Li₄SrBi₂ (R-3m, rhombohedral), (11-20) facet, slab thickness = 9.5 Å
functional: hybrid DFT (HSE06)
E_surf: 0.60 J/m²

PtPS (P2₁3, cubic), (001) facet, slab thickness = 8.7 Å
functional: DFT-PBEsol
average nearest-neighbor distance ⟨dNN⟩: 2.230 Å
film thickness measured between the outermost atomic centers: 7.121 Å
min. internuclear distance: 2.130 Å

niobium diselenide (P6₃/mmc, hexagonal)
functional: DFT-PBEsol
average DOS within approximately ±0.4 eV of the Fermi level: 0.626 states/eV per atom

Ca₂Ir₃AuGe₄ (P-4m2, tetragonal), neutral missing Ca atom, supercell of 40 atoms
functional: hybrid DFT (HSE06)
average DOS within approximately ±0.4 eV of the Fermi level: 0.460 states/eV per atom

Pd2Ni3 (R-3m)
functional: DFT-PBEsol
polycrystalline transverse sound velocity: 2.842 km/s
Debye temperature ΘD from the average sound velocity: 410.9 K

AgCu₂ (P-3m1, trigonal), (11-20) facet, slab thickness = 5.4 Å
functional: hybrid DFT (HSE06)
calculated E_gap: 0.00 eV

LaPtGeSi (P2₁/m, monoclinic), (010) facet, slab thickness = 13.0 Å
functional: DFT (r2SCAN)
average DOS within approximately ±0.2 eV of the Fermi level: 0.413 states/eV per atom

In₇GaSe₅S₃ (P3m1, trigonal), neutral missing S atom (site 3 of 3), 48-atom simulation cell, with respect to the elemental phases
functional: rVV10
formation energy E_f: 2.42 eV

RaS₂ (C2/c, monoclinic), (010) facet, slab thickness = 7.2 Å
functional: HSE12s
ionisation energy: 3.97 eV

MgZrSb2 (P-3m1), Cu substituting for Mg, 1 in 9
functional: DFT (r2SCAN)
a: 4.128 Å
cell length c: 6.848 Å
average distance from the dopant site to its 6 nearest neighbors: 2.852 Å
volume change per atom: -1.427 %

NbPd₆Cu (P4/mmm, tetragonal), neutral missing Pd atom (next to 4 Nb and 8 Pd), supercell of 32 atoms
functional: DFT-PBEsol
average DOS within approximately ±0.4 eV of the Fermi level: 0.723 states/eV per atom

ScAlSe₂Te (Imm2, orthorhombic)
functional: hybrid DFT (HSE06)
mixing energy relative to Sc₂Se₂Te and Al₂Se₂Te in the Immm structure: 33.94 meV/atom